We ran PBEsol+SOC on L12 Ni<sub>3</sub>In and found that its net magnetization is 0.18 Bohr magnetons per atom. When orthorhombic YSF (space group Pnma) ((001) in-plane biaxial strain of -3%, no out-of-plane cell relaxation) is calculated with M08-SO, the calculated direct band gap is 6.859 eV. We ran BEEF-vdW on YAP (YAlO<sub>3</sub>) (P = 3 GPa) and found that its calculated direct band gap is 5.753 eV. We ran WC on SrAlF6 (space group Fm-3m) and found that its E<sub>form</sub> is -3.14 eV/atom. When LuAgSn (space group P63mc) (on the lattice of ScAgSn) is calculated with HSE06 hybrid DFT, the calculated bandgap energy is 0.00 eV. We ran HISS+SOC on triclinic Mo<sub>3</sub>WO<sub>12</sub> (space group P1) (+3% equibiaxial strain in (001)) and found that its calculated direct band gap is 3.471 eV, its strain-induced change in total energy is -1.911 meV per atom and its average of the two in-plane principal stresses (tension taken as positive) is -1.308 GPa. When tetragonal Sr<sub>2</sub>NbO<sub>4</sub> (space group I4/mmm) is calculated with TM, the mean atomic volume is 14.6 A^3/atom. We ran GW (G0W0@HSE06) on tetragonal MgSe (space group P4<sub>2</sub>/mnm) (-0.8% equibiaxial strain in (100)) and found that its calculated bandgap energy is 4.60 eV. Experimentally, unstrained MgSe (zincblende, F-43m) has a band gap of 4.0 eV. We ran HSE06+BSE on LaYTa2O8 (space group P2) (+1.2% biaxial strain in the (001) plane) (remark: doubtful) and found that its electron–hole binding energy of the lowest direct excitonic state is 1.004 eV and its n at 589 nm including e–h interaction is 2.173. When Au₂AgPdIn₂ (space group P4̄m2, no. 115) is calculated with r2SCAN+rVV10, the average DOS within approximately ±0.2 eV of the Fermi level is 0.374 states/eV per atom. We ran WC on Ga₄SeSTe₄ (space group P1) and found that its effective mass of electrons is 0.21 m0. When trigonal Ni<sub>2</sub>CuAl<sub>3</sub> (space group P-3m1) is calculated with HSE06 hybrid DFT, the E<sub>form</sub> is -0.58 eV/atom.